Simulation summary

HSE06 on r2SCAN geometries run on amorphous In-Zn-O with In:Zn = 5:1, Zn atom (bonded to 4 O; 2.63 Å from the defect) at interstitial H (charge +1; as a hydroxyl; nearest metals Zn at 2.6 Å, In at 2.7 Å, Zn at 2.8 Å, In at 2.9 Å and In at 3.2 Å) (remark: such values missed their lab check; a learned potential made the glass) finished: ⁶⁷Zn quadrupole coupling constant (C_Q) = -16.6 MHz
rev-vdW-DF2//r2SCAN+rVV10 run on bare Al(100) following oxygen adsorption, 12.6 × 10¹⁴ cm⁻² O added, removal of one surface atom as Al(g), A = 1.27 nm² per surface cell (remark: not checked against measurements; a rebuilt layer, which a real surface needn't reach; an upper bound) finished: ΔE_removal at the most favorable site found, with any ligands drawn from the surface = 5.58 eV
scalar-relativistic r2SCAN run on an isolated pair of neutral Si and Sb atoms, lowest electronic state found, relative to the separate atoms (remark: not checked against measurements; the basis may hold a barely bound electron too tightly) finished: pair potential V(r) at r = 0.4 Å = 2494.8 eV
r2SCAN meta-GGA run on a Ge dangling bond (backed by two Si and one Ge) near the interface of SiO2 on relaxed Si0.75Ge0.25(001), 0.9 Å into the Si0.75Ge0.25 from interface 1 (remark: one site in one model; the same calculation in HSE06 failed its lab check on Si and SiC) finished: defect transition level (0/-1) above EV of Si0.75Ge0.25 = 0.26 eV
rev-vdW-DF2 run on SiH overlayer on NiSi(111) with both Ni and Si exposed, lateral cell area: 1.16 nm² finished: work function at an adsorbate density of 10.4 nm⁻² = 4.76 eV, mean net charge per adsorbate from Bader analysis, coverage 10.4 per nm² = 0.09 e, work function at an adsorbate density of 12.1 nm⁻² = 4.56 eV, mean net charge per adsorbate from Bader analysis, coverage 12.1 per nm² = 0.06 e
GGA-PBEsol run on NiSi2P3 (space group Imm2), r2SCAN structure, axes a < c < b finished: mean Fermi velocity vF = 4.80 ×10⁵ m/s
HSE06 hybrid DFT run on N vacancy with added H near the interface of pseudomorphic Al0.25Ga0.75N on GaN(0001), interface 1 (Al0.25Ga0.75N on Ga-polar GaN(0001)), 1.6 Å into the GaN (remark: one site in one model; the passivant doesn't stay bonded at the defect; not checked against measurements) finished: binding energy (positive if bound) relative to interstitial H 5.3 Å into the GaN (Fermi level at the VBM of GaN) = -0.14 eV, binding energy (positive if bound) relative to interstitial H 5.3 Å into the GaN (Fermi level at mid-gap of GaN) = 0.76 eV
rev-vdW-DF2//r2SCAN+rVV10 run on β-ZrF4(100), reaction Zr* + 4 F* + 4 SiI4(g) → Zr vacancy + ZrI4(g) + 4 SiFI3(g) at a top Zr atom (originally bonded to 6 F), 1.54 nm² cell (remark: r2SCAN+rVV10 missed its lab check on which materials etch) finished: overall reaction energy, normalised to the number of atoms removed = 1.88 eV
r2SCAN meta-GGA run on amorphous 1:2:1 indium-gallium-zinc oxide, Zn atom (bonded to 5 O; 2.41 Å from the defect) at interstitial H (charge -1; as a hydroxyl; nearest metals Zn at 2.3 Å, Zn at 2.4 Å, Ga at 2.5 Å, In at 2.7 Å and In at 3.0 Å) (remark: not checked against measurements; a learned potential made the glass; metals trap two of the electrons, and in HSE06 such forms are almost never as stable as charge +1; without the cell's charged background, about 0.2 eV higher per unit of positive charge; with the core hole its sign may differ) finished: initial-state zinc 1s core-electron binding energy minus its mean value in the film without defects = -0.06 eV, initial-state Zn 1s core-level shift (CLS) from the same atom's binding energy in the pristine structure = 0.16 eV
r2SCAN+rVV10 run on otherwise H-covered 3C-SiC(001)-2×1, band of the C-H stretch of CH bonded to C and Si (2 modes per cell) at the reacting site after the step C2H2(g) → C2H2* (at the two atoms of one dimer (bare Si and bare Si)), A_cell = 1.5 nm² (remark: the product may have lower forms) finished: ω_harm (intensity-weighted mean) = 3087 cm⁻¹, anharmonic vibrational frequency in the Morse approximation = 2954 cm⁻¹, harmonic wavenumber with deuterium substituted for hydrogen = 2286 cm⁻¹
rev-vdW-DF2 run on the reaction hfac* + H2O* → Hhfac* + OH* on Cu(111), Hhfac: hexafluoroacetylacetone (enol), hfac: hexafluoroacetylacetonate (remark: not checked against measurements) finished: reaction energy with each species adsorbed separately = 0.11 eV
r2SCAN with a full core hole run on low-density non-crystalline InGaZnO4 (mass density 4.75 g/cm³), O atom (neighbours Zn at 1.97 Å (which has 4 O), In at 2.03 Å (4 O), In at 2.15 Å (6 O)), defect-free quenched configuration #3, spectral broadening 1 eV, measured ZnO peak used as the energy calibration standard (remark: such values missed their lab check; a learned potential made the glass) finished: oxygen K-edge XAS onset (0.25 Mb cross-section threshold) = 530.63 eV, center of gravity of the O K-edge absorption from 528 to 548 eV = 538.04 eV, oxygen K-edge absorption peak energy (1st of 3 peaks) = 533.0 eV, hν at the 2nd of 3 O K-edge absorption maxima = 534.9 eV, hν at O K-edge XAS peak 3 of 3 = 542.7 eV